First-principles data

Calculations on the reaction TaCp(CO)3* → TaCp(CO)2* + CO* on N-terminated ε-TaN(10-11) with rev-vdW-DF2 (remark: the saddle has no imaginary mode on a rigid slab; an earlier saddle may be higher) yield a Ta-C bond length in the transition state (breaking bond) of 3.56 Å, a net charge on the adsorbate at the saddle point (Bader partitioning) of -2.19 e and a change in forward activation energy on including zero-point energy of 0.01 eV.